With LDA, we obtain for the (010) facet of K2O7W2 in P21/c, monoclinic (film thickness 20.6 Å) an ionisation energy of 5.9 eV. Calculations on the (010) facet of AsBi2S2 in C2/m, monoclinic (film thickness 8.1 Å) with r²SCAN+SOC (remark: doubtful: it includes the strain energy of another functional's geometry) yield a surface energy σ of 0.5 J m-2. Calculations on the (100) facet of As2Ga5P2Sb in C2, monoclinic (film thickness 8.9 Å) with LDA (remark: doubtful: it includes the strain energy of another functional's geometry) yield a surface energy σ of 1.1 J m-2. With r²SCAN, we obtain for BaO4 in C2/c, monoclinic an E_f of -1.1 eV per atom. Calculations on Nb2Mn3Ge in R-3m with HSE06 (remark: doubtful: the cell isn't fully relaxed) yield a density of states within about 0.4 eV of the Fermi energy of 0.606 states/eV per atom, a spin polarization near the Fermi level of 5.93 %, an isotropic shear modulus μ (Hill approximation) of 83.43 GPa, a Hill-averaged Young's modulus of 207.8 GPa, a c11 of 242.8 GPa and a c12 of 74.77 GPa. Calculations on Tl_Cd (site 1 of 4) in Cd4Te7Zn3 in R3m, rhombohedral (1-in-12 replacement) with SOGGA yield a computed gap between the highest occupied and lowest unoccupied levels of 0.000 eV. Calculations on an isolated sheet of CdH3I3S in P1, triclinic (1-layer-thick film) with LDA (remark: doubtful) yield a CBM depth below vacuum of 3.2 eV. Calculations on CoP2Rh4Sr in Immm, orthorhombic with r²SCAN yield a mean nearest-neighbour (NN) separation for cobalt of 2.138 Å.